Computed values

monoclinic SnSiO4 (space group P2, no. 3) by DFT-PBE => electron band mass 0.53 m_0
monoclinic TiSn2S6 (space group C2/m, no. 12) by GLLB-SC => electron band mass 0.94 m_0
triclinic CdHgZnTe3 (space group P1, no. 1) by PBE+D3 => electron band mass 0.03 m_0
monoclinic SnSi4C5 (space group Cm, no. 8) by DFT-PBE => electron band mass 0.30 m_0
AgBiPCl (space group R3m) by r²SCAN+D3(BJ) (remark: doubtful) => electron band mass 0.28 m_0
monoclinic ZrSnSi2O8 (space group Cm, no. 8) by DFT-PBE => electron band mass 1.06 m_0
monoclinic Sn5S7Se3 (space group Cm, no. 8), two-dimensional structure, thickness of 2 layers by PBE+D3(BJ) (remark: doubtful) => electron band mass 0.36 m_0
Bi2Sb2SeSTe4, two-dimensional structure by SCAN => electron band mass 0.11 m_0
monoclinic GeP (germanium monophosphide) (space group C2/m, no. 12), two-dimensional structure, thickness of 2 layers by PBE+D3(BJ) => electron band mass 0.33 m_0
InGaSe2 (space group R3m) by DFT (LDA) (remark: doubtful: the gap is so narrow that the bands may be inverted) => electron band mass 0.06 m_0
monoclinic Al5Sb2PAs2 (space group Cm, no. 8) by DFT-r2SCAN => electron band mass 0.34 m_0
orthorhombic RbBaI3 (space group Pnma, no. 62) by vdW-DF-C09 (remark: doubtful: the result may have an error that comes from the set-up or the analysis) => electron band mass 0.50 m_0
Mo4SSe7 (space group Cm) by r²SCAN+D3(BJ) => electron band mass 0.64 m_0
1T-SnSe2 (space group P-3m1), sheet, 1 layer by PBE+D3(BJ) => electron band mass 0.33 m_0
hexagonal LiIO3 (lithium iodate) (space group P6_3, no. 173) by WC => electron band mass 0.89 m_0
monoclinic MgCd2C3N6 (space group C2/m, no. 12) by mBJ (remark: doubtful) => electron band mass 0.97 m_0
monoclinic Ga6Te4SeS (space group Cm, no. 8) by PBE+D3(BJ) => electron band mass 0.24 m_0
Sn2Ge6S3Se5 (space group Pm) by DFT-PBE => electron band mass 0.26 m_0
MoSTe, two-dimensional structure by DFT-PBEsol (remark: doubtful) => electron band mass 0.64 m_0
rhombohedral Sb2Te3 (space group R-3m), sheet, 1 layer by DFT (LDA) => electron band mass 0.09 m_0
BaCaW2O8 (space group I-4) by DFT-r2SCAN (remark: doubtful) => electron band mass 2.12 m_0
cubic NaLi7F8 (space group Fm-3m, no. 225) by mBJ => electron band mass 0.84 m_0
rhombohedral SnSiS3 (space group R3c, no. 161) by WC (remark: doubtful) => electron band mass 0.78 m_0
AlIn2Ga5As8 (space group I-4m2) by r²SCAN+D3(BJ)-ATM => electron band mass 0.05 m_0